We ran r2SCAN shifted to the HSE06 gap on Cu2MgTiSe4 in I-42m, #121 and found that its computed onset energy in excess of the band gap Eg is 0.10 eV, its threshold energy for direct absorption of 10 per micrometer is 2.26 eV, its coefficient of direct absorption for 589 nm light is 4.2 per μm and its ideal PCE at 0.5 μm absorber thickness (direct transitions only) is 24.6 %. When K5Ti2F12 in P1, #1 is calculated with r2SCAN+U shifted to the HSE06 gap, the computed onset energy in excess of the band gap Eg is 0.01 eV, the threshold energy for direct absorption of 10 per micrometer is 7.15 eV, the coefficient of direct absorption for 589 nm light is 0.00 per μm and the ideal PCE at 0.5 μm absorber thickness (direct transitions only) is 1.9 %. We ran r2SCAN shifted to the HSE06 gap on BaCe2CoN4 in Cmcm, #63 and found that its computed onset energy in excess of the band gap Eg is 0.04 eV, its threshold energy for direct absorption of 10 per micrometer is 1.72 eV, its coefficient of direct absorption for 589 nm light is 22 per μm and its ideal PCE at 0.5 μm absorber thickness (direct transitions only) is 30.6 %. We ran r2SCAN shifted to the HSE06 gap on Ba2Ru3O10 in C2/m and found that its computed onset energy in excess of the band gap Eg is 0.07 eV, its threshold energy for direct absorption of 10 per micrometer is 1.95 eV, its coefficient of direct absorption for 589 nm light is 27 per μm and its ideal PCE at 0.5 μm absorber thickness (direct transitions only) is 30.7 %. We ran r2SCAN shifted to the HSE06 gap + SOC on ordered Rb0.5Na1.5AgBi in Pm, #6 and found that its computed onset energy in excess of the band gap Eg is 0.21 eV, its threshold energy for direct absorption of 10 per micrometer is 1.24 eV, its coefficient of direct absorption for 589 nm light is 42 per μm and its ideal PCE at 0.5 μm absorber thickness (direct transitions only) is 10.8 %. We ran r2SCAN shifted to the HSE06 gap + SOC on Ba8Bi5F in I-4, #82 and found that its computed onset energy in excess of the band gap Eg is 0.27 eV, its threshold energy for direct absorption of 10 per micrometer is 1.45 eV, its coefficient of direct absorption for 589 nm light is 30 per μm and its ideal PCE at 0.5 μm absorber thickness (direct transitions only) is 11.8 %. We ran r2SCAN+U shifted to the HSE06 gap on BaNi3FeO8 in C2/m and found that its computed onset energy in excess of the band gap Eg is 0.24 eV, its threshold energy for direct absorption of 10 per micrometer is 3.34 eV, its coefficient of direct absorption for 589 nm light is 0.00 per μm and its ideal PCE at 0.5 μm absorber thickness (direct transitions only) is 14.0 %. When FrLiCdPo2 in I-4m2, #119 is calculated with r2SCAN+rVV10 shifted to the HSE06 gap, the computed onset energy in excess of the band gap Eg is 0.07 eV, the threshold energy for direct absorption of 10 per micrometer is 2.54 eV, the coefficient of direct absorption for 589 nm light is 5.4 per μm and the ideal PCE at 0.5 μm absorber thickness (direct transitions only) is 30.9 %. We ran r2SCAN+rVV10 shifted to the HSE06 gap on TlMnScTe3 in Cmcm and found that its computed onset energy in excess of the band gap Eg is 0.25 eV, its threshold energy for direct absorption of 10 per micrometer is 2.16 eV, its coefficient of direct absorption for 589 nm light is 7.2 per μm and its ideal PCE at 0.5 μm absorber thickness (direct transitions only) is 21.4 %. When Li3Mg2USe6 in C2/m, #12 is calculated with r2SCAN shifted to the HSE06 gap, the computed onset energy in excess of the band gap Eg is 0.21 eV, the threshold energy for direct absorption of 10 per micrometer is 2.52 eV, the coefficient of direct absorption for 589 nm light is 0.00 per μm and the ideal PCE at 0.5 μm absorber thickness (direct transitions only) is 15.0 %. We ran r2SCAN+U+rVV10 shifted to the HSE06 gap on RbGeVBr6 in P312, #149 and found that its computed onset energy in excess of the band gap Eg is 0.02 eV, its threshold energy for direct absorption of 10 per micrometer is 1.71 eV, its coefficient of direct absorption for 589 nm light is 1.7 per μm and its ideal PCE at 0.5 μm absorber thickness (direct transitions only) is 24.4 %. We ran r2SCAN+rVV10 shifted to the HSE06 gap on AuTcBr6 in C2/m, #12 and found that its computed onset energy in excess of the band gap Eg is 0.07 eV, its threshold energy for direct absorption of 10 per micrometer is 1.35 eV, its coefficient of direct absorption for 589 nm light is 7.8 per μm and its ideal PCE at 0.5 μm absorber thickness (direct transitions only) is 30.9 %. When Rb3KCu2Sb2 in Pm is calculated with r2SCAN+rVV10 shifted to the HSE06 gap, the computed onset energy in excess of the band gap Eg is 0.43 eV, the threshold energy for direct absorption of 10 per micrometer is 2.60 eV, the coefficient of direct absorption for 589 nm light is 0.63 per μm and the ideal PCE at 0.5 μm absorber thickness (direct transitions only) is 17.4 %. When Ca5Y7Al16Cr2Si2O48 in P1, #1 is calculated with r2SCAN+U shifted to the HSE06 gap, the computed onset energy in excess of the band gap Eg is 0.02 eV, the threshold energy for direct absorption of 10 per micrometer is 1.67 eV, the coefficient of direct absorption for 589 nm light is 1.7 per μm and the ideal PCE at 0.5 μm absorber thickness (direct transitions only) is 25.1 %. When Mg2CrBr6 in C2/m, #12 is calculated with r2SCAN+U+rVV10 shifted to the HSE06 gap, the computed onset energy in excess of the band gap Eg is 1.25 eV, the threshold energy for direct absorption of 10 per micrometer is 5.72 eV, the coefficient of direct absorption for 589 nm light is 0.00 per μm and the ideal PCE at 0.5 μm absorber thickness (direct transitions only) is 0.4 %. We ran r2SCAN+rVV10 shifted to the HSE06 gap on Na2ThSnTe4 in P2/m and found that its computed onset energy in excess of the band gap Eg is 0.82 eV, its threshold energy for direct absorption of 10 per micrometer is 2.28 eV, its coefficient of direct absorption for 589 nm light is 0.57 per μm and its ideal PCE at 0.5 μm absorber thickness (direct transitions only) is 12.9 %. We ran r2SCAN+rVV10 shifted to the HSE06 gap on Rb2TaBr4Cl2 in C2/m, #12 and found that its computed onset energy in excess of the band gap Eg is 0.05 eV, its threshold energy for direct absorption of 10 per micrometer is 2.69 eV, its coefficient of direct absorption for 589 nm light is 0.49 per μm and its ideal PCE at 0.5 μm absorber thickness (direct transitions only) is 14.4 %. We ran r2SCAN shifted to the HSE06 gap on LiBaPuO3 in P21/m, #11 and found that its computed onset energy in excess of the band gap Eg is 0.00 eV, its threshold energy for direct absorption of 10 per micrometer is 2.25 eV, its coefficient of direct absorption for 589 nm light is 6.6 per μm and its ideal PCE at 0.5 μm absorber thickness (direct transitions only) is 29.7 %. When MgCrPaO6 in C2, #5 is calculated with r2SCAN shifted to the HSE06 gap, the computed onset energy in excess of the band gap Eg is 0.26 eV, the threshold energy for direct absorption of 10 per micrometer is 2.45 eV, the coefficient of direct absorption for 589 nm light is 0.00 per μm and the ideal PCE at 0.5 μm absorber thickness (direct transitions only) is 13.6 %. When BiInSe3 in Pnma is calculated with r2SCAN shifted to the HSE06 gap + SOC, the computed onset energy in excess of the band gap Eg is 0.22 eV, the threshold energy for direct absorption of 10 per micrometer is 1.92 eV, the coefficient of direct absorption for 589 nm light is 16 per μm and the ideal PCE at 0.5 μm absorber thickness (direct transitions only) is 25.2 %. We ran r2SCAN shifted to the HSE06 gap on Cu2HfSeS2 in C2/m, #12 and found that its computed onset energy in excess of the band gap Eg is 0.65 eV, its threshold energy for direct absorption of 10 per micrometer is 2.49 eV, its coefficient of direct absorption for 589 nm light is 4.5 per μm and its ideal PCE at 0.5 μm absorber thickness (direct transitions only) is 17.4 %. When 6H-PbI2 in P3m1 is calculated with r2SCAN shifted to the HSE06 gap + SOC, the computed onset energy in excess of the band gap Eg is 0.05 eV, the threshold energy for direct absorption of 10 per micrometer is 2.67 eV, the coefficient of direct absorption for 589 nm light is 0.98 per μm and the ideal PCE at 0.5 μm absorber thickness (direct transitions only) is 19.7 %. We ran r2SCAN+rVV10 shifted to the HSE06 gap on Na3LaU2Se6 in C2/m and found that its computed onset energy in excess of the band gap Eg is 0.06 eV, its threshold energy for direct absorption of 10 per micrometer is 0.98 eV, its coefficient of direct absorption for 589 nm light is 9.5 per μm and its ideal PCE at 0.5 μm absorber thickness (direct transitions only) is 26.7 %. When RbKMnSe2S in C2/m is calculated with r2SCAN+rVV10 shifted to the HSE06 gap, the computed onset energy in excess of the band gap Eg is 0.19 eV, the threshold energy for direct absorption of 10 per micrometer is 1.06 eV, the coefficient of direct absorption for 589 nm light is 21 per μm and the ideal PCE at 0.5 μm absorber thickness (direct transitions only) is 23.7 %. When CeScI6 in P-31m, #162 is calculated with r2SCAN+rVV10 shifted to the HSE06 gap, the computed onset energy in excess of the band gap Eg is 0.00 eV, the threshold energy for direct absorption of 10 per micrometer is 4.03 eV, the coefficient of direct absorption for 589 nm light is 0.00 per μm and the ideal PCE at 0.5 μm absorber thickness (direct transitions only) is 5.0 %. We ran r2SCAN shifted to the HSE06 gap on AgCd2IO6 in R3 and found that its computed onset energy in excess of the band gap Eg is 0.30 eV, its threshold energy for direct absorption of 10 per micrometer is 3.55 eV, its coefficient of direct absorption for 589 nm light is 1.6 per μm and its ideal PCE at 0.5 μm absorber thickness (direct transitions only) is 21.8 %. When Tl2YScTe4 in P2/m, #10 is calculated with r2SCAN shifted to the HSE06 gap + SOC, the computed onset energy in excess of the band gap Eg is 1.09 eV, the threshold energy for direct absorption of 10 per micrometer is 2.20 eV, the coefficient of direct absorption for 589 nm light is 6.8 per μm and the ideal PCE at 0.5 μm absorber thickness (direct transitions only) is 6.5 %. When C10H8Cl2Cu2N2 in P21/c, #14 is calculated with r2SCAN+rVV10 shifted to the HSE06 gap, the computed onset energy in excess of the band gap Eg is 0.30 eV, the threshold energy for direct absorption of 10 per micrometer is 2.27 eV, the coefficient of direct absorption for 589 nm light is 0.00 per μm and the ideal PCE at 0.5 μm absorber thickness (direct transitions only) is 14.4 %. We ran r2SCAN+U shifted to the HSE06 gap on In3CrO6 in P21/c, #14 and found that its computed onset energy in excess of the band gap Eg is 1.14 eV, its threshold energy for direct absorption of 10 per micrometer is 4.27 eV, its coefficient of direct absorption for 589 nm light is 0.00 per μm and its ideal PCE at 0.5 μm absorber thickness (direct transitions only) is 2.0 %. We ran r2SCAN+rVV10 shifted to the HSE06 gap on AlSb2Te2BrCl4 in C2/c, #15 and found that its computed onset energy in excess of the band gap Eg is 0.58 eV, its threshold energy for direct absorption of 10 per micrometer is 2.49 eV, its coefficient of direct absorption for 589 nm light is 3.5 per μm and its ideal PCE at 0.5 μm absorber thickness (direct transitions only) is 16.2 %. We ran r2SCAN shifted to the HSE06 gap on PbTmCuSe3 in Pnma (remark: 4f levels left out) and found that its computed onset energy in excess of the band gap Eg is 0.24 eV, its threshold energy for direct absorption of 10 per micrometer is 2.70 eV, its coefficient of direct absorption for 589 nm light is 0.00 per μm and its ideal PCE at 0.5 μm absorber thickness (direct transitions only) is 15.8 %. We ran r2SCAN+U shifted to the HSE06 gap on FeClO2 in P2/c and found that its computed onset energy in excess of the band gap Eg is 0.42 eV, its threshold energy for direct absorption of 10 per micrometer is 2.56 eV, its coefficient of direct absorption for 589 nm light is 0.00 per μm and its ideal PCE at 0.5 μm absorber thickness (direct transitions only) is 13.6 %.